Crystal & Method & Remark & Minimum energy thermochemically required for the reaction at 0 K [eV] \\
\hline
gas-phase reaction e + FeOCl → FeO + Cl⁺ + 2e & B2GP-PLYP-D3(BJ)//ωB97X-D3(BJ) & not checked against measurements; a ground state's spin is unsure & 17.54 \\
gas-phase dissociative ionization e⁻ + SiMe2(NEtMe) → SiMe(NEtMe)⁺ + CH3 + 2 e⁻ & PBE0-D3(BJ)//ωB97X-D3(BJ) & not checked against measurements & 9.43 \\
ion-pair production in the gas phase (e + GeH₂FCl → GeHFCl⁺ + H⁻ + e) & CCSD(T)//ωB97X-D3(BJ) & not checked against measurements & 11.30 \\
gas-phase dissociative electron attachment e⁻ + BMe2Cl → BMe2⁻ + Cl & PBE0-D3(BJ)//ωB97X-D3(BJ) & not checked against measurements & 5.39 \\
dissociative electron capture by V(SiH₃)₃ in the gas phase giving V(SiH₃)₂ + SiH₃⁻ & r2SCAN-D4//ωB97X-D3(BJ) & not checked against measurements & 0.38 \\
the gas-phase dissociative ionization e⁻ + GaH(OH) → GaH⁺ + OH + 2 e⁻ & CCSD(T)//ωB97X-D3(BJ) & not checked against measurements & 11.41 \\
the gas-phase ion-pair formation e⁻ + ZrCl(OEt) → ZrCl⁺ + OEt⁻ + e⁻ & r2SCAN-D4//ωB97X-D3(BJ) & not checked against measurements; a ground state's spin is unsure & 10.15 \\
the gas-phase dissociative ionization e⁻ + HfCl4(PH3) → HfCl3(PH3)⁺ + Cl + 2 e⁻ & ωB97M-V//ωB97X-D3(BJ) & not checked against measurements & 11.22 \\